Calculated properties

We ran r2SCAN on interstitial molecular O2 in low-density amorphous InGaZnO4 (ρ = 5.24 g/cm³) (site next to a void, relaxing at q = 0 to triplet O2 with no O–metal bonds) (remark: a learned potential made the glass; not checked against measurements, and a related check on crystals missed; one site in one model) and found that its correlation energy U is 0.10 eV. When a-In-Zn-O (In:Zn = 1:2) containing an O_i defect (at a site where it rests at charge 0 as a peroxide ion, with O bonded to Zn at 1.95 Å, Zn at 2.30 Å, In at 2.31 Å, and O bonded to Zn at 1.93 Å, Zn at 2.11 Å, Zn at 2.41 Å) is calculated with DD-PBE0 (remark: a learned potential made the glass; not checked against measurements, and a related check on crystals missed; a single hole may be bound too weakly; one site in one model), the correlation energy U is -0.56 eV. When a vacant Si site near the SiO2/Si(001) interface (structural model 3) (2.0 Å into the Si from interface 2, Si coordination 4) is calculated with HISS (remark: one site in one model; a nearby site is lower; a lower state of another sort isn't counted; the defect moves or rebonds away from this site; includes a wider rearrangement of the stack; not converged with the cell's size; the same calculation in HSE06 missed its lab check), the disproportionation energy U_eff for 2 D^q → D^(q+1) + D^(q−1), q = +1 is -1.17 eV. We ran HSE06 (relaxed in HSE06) on N on O's site in amorphous In-Ga-Zn oxide (In:Ga:Zn = 1:1:4) (at an O site originally bonded to Ga at 1.84 Å, Ga at 1.88 Å, Zn at 2.02 Å, Zn at 2.25 Å) (remark: a learned potential made the glass; not checked against measurements, and a related check on crystals missed; one site in one model; includes a lasting rearrangement of the glass) and found that its correlation energy U is -0.62 eV. When the H interstitial near the interfaces of a HfO2/SiO2/Si(110) gate stack (1.7 Å into the amorphous HfO2 from interface 3, the second interface of SiO2 with HfO2, bonded to 1 O at charge +1, bonded to 2 Hf at charge -1) is calculated with HSE06 (remark: one site in one model; this method missed its lab check), the disproportionation energy U_eff for 2 D^q → D^(q+1) + D^(q−1), q = 0 is -4.24 eV. When the nitrogen-on-oxygen substitutional defect in amorphous indium-gallium-zinc oxide (In:Ga:Zn molar ratio of 2:1:1) (O site, original bond lengths 1.98 Å (Zn) and 2.07, 2.15, 2.28 Å (In)) is calculated with r2SCAN (remark: a learned potential made the glass; not checked against measurements, and a related check on crystals missed; a single hole may be bound too weakly; one site in one model), the correlation energy U is -0.49 eV. When the nitrogen-on-oxygen substitutional defect in amorphous indium-gallium-zinc oxide (In:Ga:Zn molar ratio of 1:4:1) (site: O, original bonds: O–Ga 1.88 Å, O–Ga 1.89 Å, O–Ga 2.00 Å) is calculated with HISS (remark: a learned potential made the glass; not checked against measurements, and a related check on crystals missed; a single hole may be bound too weakly; one site in one model; may include the glass's own relaxation; includes a lasting rearrangement of the glass), the correlation energy U is -0.15 eV. When interstitial molecular O2 in amorphous gallium zinc oxide (Ga:Zn = 2:1) (void-adjacent site where it sits as triplet O2 in charge state 0, one O not bonded to any metal, the other bonded to Zn at 2.49 Å) is calculated with HISS (remark: a learned potential made the glass; not checked against measurements, and a related check on crystals missed; one site in one model), the correlation energy U is 0.18 eV. When interstitial H near Si3N4-covered polar faces of Al0.25Ga0.75N (in amorphous Si3N4, 5.4 Å from interface 2 with N-face Al0.25Ga0.75N(000-1), bonded to 1 N in charge state +1 and to 1 Si in charge state -1) is calculated with HSE06 (remark: one site in one model; includes a wider rearrangement of the stack; not converged with the cell's size; this method missed its lab check), the disproportionation energy U_eff for 2 D^q → D^(q+1) + D^(q−1), q = 0 is -2.36 eV. We ran HSE06 on interstitial H near the interface of nitrided SiO2 on 4H-SiC(11-20) (6.8 Å into the 4H-SiC from interface 2, bonded to 1 C at charge +1, bonded to 4 Si at charge -1) (remark: one site in one model; this method missed its lab check) and found that its disproportionation energy U_eff for 2 D^q → D^(q+1) + D^(q−1), q = 0 is -1.15 eV. We ran r2SCAN on near-interface oxygen vacancy in a-Al2O3/a-SiO2 (z = 2.1 Å into a-Al2O3 (z = 0 at interface 2), bonding neighbors: 3 Al) (remark: one site in one model; the same calculation in HSE06 missed its lab check) and found that its disproportionation energy U_eff for 2 D^q → D^(q+1) + D^(q−1), q = -1 is 0.10 eV. We ran HSE06 on O interstitial near the amorphous Al2O3/amorphous InGaZnO4 interface (amorphous InGaZnO4 layer, 2.3 Å away from interface 1, bonded to 2 oxygen when the charge is +2, and to 2 gallium and 1 zinc when it is -2) (remark: one site in one model; the defect moves or rebonds away from this site; not converged with the cell's size; this method missed its lab check) and found that its disproportionation energy U_eff for 2 D^q → D^(q+1) + D^(q−1), q = 0 is 1.16 eV. We ran r2SCAN on O interstitial near the amorphous SiO2/amorphous InGaZnO4 interface (depth of 1.6 Å in amorphous SiO2 from interface 2, 2 O neighbor(s) in charge state +2, 2 Si neighbor(s) in charge state -2) (remark: one site in one model; the defect moves or rebonds away from this site; not converged with the cell's size; its depth differs with its charge; the same calculation in HSE06 missed its lab check) and found that its disproportionation energy U_eff for 2 D^q → D^(q+1) + D^(q−1), q = 0 is 2.62 eV. When interstitial O in amorphous In-Ga oxide (In:Ga = 1:5) (at a site where it rests at charge 0 as a peroxide ion, with O bonded to Ga at 1.93 Å, Ga at 2.01 Å, and O bonded to Ga at 1.94 Å, Ga at 2.18 Å) is calculated with HSE06 (remark: a learned potential made the glass; not checked against measurements, and a related check on crystals missed; a single hole may be bound too weakly; one site in one model), the correlation energy U is -1.01 eV. We ran HSE06 (relaxed in HSE06) on interstitial O in amorphous In-Ga-Zn oxide (In:Ga:Zn = 2:1:3) (mean over sites) (remark: a learned potential made the glass; not checked against measurements, and a related check on crystals missed) and found that its correlation energy U is -0.86 eV. When an O dangling bond (backed by one Hf) near the interface of amorphous HfO2 on monolayer WSe2 (1.3 Å into the amorphous HfO2 from interface 1) is calculated with TASK (remark: one site in one model; the same calculation in HSE06 missed its lab check), the disproportionation energy U_eff for 2 D^q → D^(q+1) + D^(q−1), q = 0 is -0.63 eV. When H interstitial near the amorphous Al2O3/amorphous InGaZn4O7 interface (depth of 1.2 Å in amorphous InGaZn4O7 from interface 1, 1 O neighbor(s) in charge state +1, 1 In neighbor(s) in charge state -1) is calculated with HSE06 (remark: one site in one model; its depth differs with its charge; this method missed its lab check), the disproportionation energy U_eff for 2 D^q → D^(q+1) + D^(q−1), q = 0 is -3.43 eV. We ran HISS on near-interface oxygen vacancy in a-Al2O3/a-InGa3Zn2O8 (z = 3.0 Å into a-Al2O3 (z = 0 at interface 1), bonding neighbors: 3 Al) (remark: one site in one model; a nearby site is lower; a lower state of another sort isn't counted; a lower structure may be missing; the same calculation in HSE06 missed its lab check) and found that its disproportionation energy U_eff for 2 D^q → D^(q+1) + D^(q−1), q = +1 is -0.35 eV. When missing N atom near the interface of a Si3N4 film on Si(001) (z = 0.2 Å into a-Si3N4 (z = 0 at interface 2), bonding neighbors: 3 Si) is calculated with TASK (remark: one site in one model; a nearby site is lower; a lower state of another sort isn't counted; the same calculation in HSE06 missed its lab check), the disproportionation energy U_eff for 2 D^q → D^(q+1) + D^(q−1), q = +2 is -0.35 eV, the disproportionation energy U_eff for 2 D^q → D^(q+1) + D^(q−1), q = +1 is 1.03 eV and the disproportionation energy U_eff for 2 D^q → D^(q+1) + D^(q−1), q = 0 is 0.03 eV. When an O vacancy near the interface of m-HfO2(001) on a-SiO2 (0.7 Å into monoclinic HfO2 from interface 1, site bonded to 2 Hf) is calculated with r2SCAN (remark: one site in one model; the same calculation in HSE06 missed its lab check), the disproportionation energy U_eff for 2 D^q → D^(q+1) + D^(q−1), q = +1 is 0.66 eV. We ran HSE06 on interstitial molecular O2 in amorphous In-Ga-Zn-O with In:Ga:Zn of 4:1:1 (adjacent to a void, where the 0 charge state is a spin-triplet O2 molecule with one O coordinated to In at 2.49 Å and the other to no cation) (remark: a learned potential made the glass; not checked against measurements, and a related check on crystals missed; one site in one model; includes a lasting rearrangement of the glass) and found that its correlation energy U is 0.04 eV. When N on O's site in amorphous In-Ga-Zn oxide (In:Ga:Zn = 2:3:1) (at an O site originally bonded to Ga at 1.81 Å, Ga at 1.87 Å, In at 2.25 Å) is calculated with HISS (remark: a learned potential made the glass; not checked against measurements, and a related check on crystals missed; a single hole may be bound too weakly; one site in one model), the correlation energy U is -0.05 eV. We ran HISS on the nitrogen-on-oxygen substitutional defect in amorphous indium-gallium-zinc oxide (In:Ga:Zn molar ratio of 5:1:3) (O site, original bond lengths 2.06 Å (Zn) and 2.09, 2.12, 2.46 Å (In)) (remark: a learned potential made the glass; not checked against measurements, and a related check on crystals missed; a single hole may be bound too weakly; one site in one model) and found that its correlation energy U is 0.55 eV. We ran DD-PBE0 on an interstitial O2 molecule in amorphous In-Ga-Zn oxide (In:Ga:Zn = 3:1:2) (mean over sites beside voids) (remark: a learned potential made the glass; not checked against measurements, and a related check on crystals missed) and found that its correlation energy U is 0.21 eV. We ran r2SCAN on a Si dangling bond (backed by one Ge, one O and one Si) near the interface of SiO2 on Si0.5Ge0.5(001) strained to Si (0.7 Å into the Si0.5Ge0.5 from interface 2) (remark: one site in one model; the same calculation in HSE06 failed its lab check on Si and SiC) and found that its disproportionation energy U_eff for 2 D^q → D^(q+1) + D^(q−1), q = 0 is 0.76 eV. When an N vacancy near the interface of Si3N4 on the polar faces of GaN (3.9 Å into the GaN from interface 1, the Ga face, (0001), of GaN against Si3N4, at a site bonded to 4 Ga) is calculated with HISS (remark: one site in one model; the same calculation in HSE06 missed its lab check), the disproportionation energy U_eff for 2 D^q → D^(q+1) + D^(q−1), q = +2 is -0.08 eV, the disproportionation energy U_eff for 2 D^q → D^(q+1) + D^(q−1), q = +1 is 2.50 eV and the disproportionation energy U_eff for 2 D^q → D^(q+1) + D^(q−1), q = 0 is 0.30 eV. When the nitrogen-on-oxygen substitutional defect in amorphous indium-gallium-zinc oxide (In:Ga:Zn molar ratio of 2:2:1) (site: O, original bonds: O–In 2.05 Å, O–In 2.07 Å, O–In 2.14 Å) is calculated with DD-PBE0 (remark: a learned potential made the glass; not checked against measurements, and a related check on crystals missed; a single hole may be bound too weakly; one site in one model), the correlation energy U is -0.26 eV. When amorphous indium zinc oxide (1:1 In:Zn) with one O replaced by N (at an O site with original bond lengths of 1.86 and 1.88 Å (Zn–O) and 2.07 Å (In–O)) is calculated with HISS (remark: a learned potential made the glass; not checked against measurements, and a related check on crystals missed; a single hole may be bound too weakly; one site in one model), the correlation energy U is 1.12 eV. We ran TASK on H interstitial near the amorphous ZrO2/amorphous Al2O3 interface (depth of 3.3 Å in amorphous ZrO2 from interface 1, 1 O neighbor(s) in charge state +1, 2 Zr neighbor(s) in charge state -1) (remark: one site in one model; the same calculation in HSE06 missed its lab check) and found that its disproportionation energy U_eff for 2 D^q → D^(q+1) + D^(q−1), q = 0 is -4.06 eV. We ran HSE06 on a V_Si defect in the near-interface region of SiO2-on-Si0.75Ge0.25(001) with Si0.75Ge0.25 pseudomorphically strained to Si (0.6 Å from interface 2 on the Si0.75Ge0.25 side, at a site with 2 O and 2 Si nearest neighbours) (remark: one site in one model; includes a wider rearrangement of the stack; not converged with the cell's size; this method missed its lab check) and found that its disproportionation energy U_eff for 2 D^q → D^(q+1) + D^(q−1), q = 0 is 1.66 eV and its disproportionation energy U_eff for 2 D^q → D^(q+1) + D^(q−1), q = -1 is -0.85 eV. We ran r2SCAN on a self-trapped hole center in a-Ga2O3 (peroxide configuration, q = +2) (on atoms within a few Å of an O site at the VBM, initial O–Ga bond lengths 1.81, 1.90 and 1.94 Å) (remark: a learned potential made the glass; not checked against measurements, and a related check on crystals missed; a single hole may be bound too weakly; one site in one model; includes a lasting rearrangement of the glass) and found that its correlation energy U is -0.15 eV. When amorphous indium zinc oxide (5:1 In:Zn) with one O replaced by N (site: O, original bonds: O–In 2.09 Å, O–In 2.14 Å, O–In 2.19 Å) is calculated with HSE06 (remark: a learned potential made the glass; not checked against measurements, and a related check on crystals missed; a single hole may be bound too weakly; one site in one model), the correlation energy U is -0.36 eV.